Calculated properties

Task: estimate the HSE06 on r2SCAN geometries result for an O atom (bonded to 1 In, 1 Ga and 2 Zn at 1.83 to 2.30 Å) in reduced-density amorphous InGaZnO4 (ρ = 5.53 g cm⁻³) (melt-quench model no. 6, without defects) (remark: such values missed their lab check; a learned potential made the glass).
Answer: quadrupole coupling C_Q of ¹⁷O -3.87 MHz